HSE06 on r2SCAN+rVV10 geometries gives an α-In2Se3 homobilayer in the AcBbA BcCaB configuration with both tetrahedrally coordinated sides at the interface (at +2% biaxial strain, sites lettered from the bottom, anions in capitals) (remark: not checked against measurements; a layer's own planes slip at some shifts, so it may keep its form only by symmetry) a calculated band gap of 1.20 eV.

PBE0-D3(BJ) gives the gas-phase reaction CoCp(CO)(thf) → CoCp(CO) + THF (thf: tetrahydrofuran) (remark: this method missed its lab check; a ground state's spin is unsure) a bond dissociation enthalpy, ΔH_298 of 38.8 kJ mol⁻¹ and a ΔS of reaction at T = 298 K and p = 1 bar of 153 J/(mol K).

r2SCAN+rVV10 gives tetragonal (P42/nmc) HfO2 with Ce on 12.5% of the cation sites (clamped to the polar phase's (001) plane at +2% biaxial strain, in its own lowest orientation, one quasi-random Hf28Ce4O64 cell) (remark: the tetragonal cell is distorted, and is tetragonal only on average) a mean Born effective charge on Ce atoms of 5.42 e, a mean Born effective charge on Hf atoms of 5.12 e and a mean Born effective charge on O atoms of -2.58 e.

scalar-relativistic Hartree-Fock gives the Mg + Ir system (two neutral atoms in free space) (lowest electronic state found, relative to the separate atoms) (remark: not checked against measurements; lacks spin-orbit coupling, which matters here) an interaction potential at an internuclear distance of 0.9 Å of 172.9 eV, an interaction potential at an internuclear distance of 1 Å of 109.7 eV, an interaction potential at an internuclear distance of 1.1 Å of 70.16 eV, an interaction potential at an internuclear distance of 1.2 Å of 45.62 eV, an interaction potential at an internuclear distance of 1.3 Å of 30.48 eV and an interaction potential at an internuclear distance of 1.4 Å of 20.70 eV.

HSE06 + transition-state theory with r2SCAN prefactors gives a-InGaZnO4 containing one V_O (cooling rate = 270 K/ps) (168-atom sample no. 1) (remark: a learned potential made the glass; not checked against measurements; the highest saddle's energy is only estimated; corrected for the glass's own relaxation) an activation energy of the defect's diffusivity at charge +2, 100 to 400 °C of 1.63 eV and a log10 of the diffusion pre-exponential factor D0 in cm²/s, charge state +2, 100 to 400 °C of -0.2.

RPBE//rev-vdW-DF2 gives dissociation of adsorbed cyclo[C(CHCH2)CHCHCHCHCH] into cyclo[C(CHCH)CHCHCHCHCH]* and H* on Mo(321) an energy barrier for the surface reaction from the adsorbed initial state of 1.17 eV and an Ea,app (from the gas-phase reactant) of -0.74 eV.

rev-vdW-DF2 gives the dissociation of adsorbed SiCl3OCH(CH3)2 into adsorbed SiCl2OCH(CH3)2 and Cl on Si/Ti-terminated C54 TiSi2(131) (a < b < c setting) (remark: not checked against measurements) a ΔE_rxn (species adsorbed separately) of -2.39 eV.

r2SCAN+rVV10 predicts that a shorted parallel-plate capacitor made of (0001)-oriented WZ Al0.67Sc0.33N and (111)-oriented, titanium-terminated TiN electrodes (8 cation planes thick, ordered alloy with zigzag chains of the rarer cation, rock-salt TiN strained to fit the film, single domain, with 1/3 N added for each outermost cation at its top interface, polarized away from the top interface, at the interface that the polarization points away from) (remark: not checked against measurements; the electrode is strained by up to 5.6%; an interface reacted) has a distance between the film's outermost cation plane and the first electrode plane of 2.48 Å, a buckling of the first electrode layer of 0.04 Å, a total Bader charge in the interface-side half of the electrode slab of 11.06 e/nm², a mean N Bader charge (outermost N sites of the film) of -1.94 e and a max. height of film N above the film's terminating cation layer of 1.32 Å.

ωB97X-D3(BJ) gives gaseous PtI4⁺ (doublet, rearranged, cation of: platinum tetraiodide) a zero-point energy correction of 0.075 eV, a lowest harmonic vibrational frequency of 36 1/cm and an ω_max (harmonic) of 256 1/cm.

r2SCAN + T-matrix and Boltzmann transport gives Si on As's site in zinc-blende AlAs (F-43m) (charge -1, no free-carrier scattering) (remark: this method missed its lab check on dopants that give free carriers; the defect's scattering is probably a little low) a phononic thermal conductivity at 300 K with 1 × 10¹⁷ defects per cubic centimeter of 100 W/m·K, a 300 K lattice thermal conductivity at a defect density of 1E18 cm-3 of 99.7 W/m·K, a kL (300 K, defect conc. 1e19 cm⁻³) of 93.1 W/m·K, a lattice thermal conductivity at 300 K for a defect concentration of 1 × 10²⁰ cm⁻³ of 64.8 W/m·K and a κ_lat(300 K) at a defect concentration of 1×10²¹ cm⁻³ of 27.1 W/m·K.

B3LYP-D4/C-PCM gives the first intermediate in silicon nitride etching by aqueous H3PO4, modeled as Si-N cleavage in the Si(NH2)3-N(SiH3)2 cluster (3 further explicit waters, etchant at 1 mol/L, associative path; at this point: adduct) a Si–N distance to the leaving group of 1.764 Å, a silicon–oxygen distance in the new bond of 1.801 Å and an angle of the new bond relative to the bond to the leaving group of 96 degrees.

rev-vdW-DF2//r2SCAN+rVV10 gives the reaction N-H* + CoCp2 → N-Co(C5H5)* + CpH (first ligand exchange) on β-Si3N4(0001) terminated with 6.0 NH2 and 6.0 NH groups per nm² (1.50 nm² cell) (remark: r2SCAN+rVV10 missed its lab check on barriers; a spin crossing wasn't calculated) a forward reaction barrier from the adsorbed state of 2.00 eV, a ΔETS with reactants at infinite separation as reference of 1.54 eV, a reverse activation energy from the adsorbed products of 0.36 eV and a ΔE‡_overall, largest rise from any state to a subsequent one, desorption step included of 2.14 eV.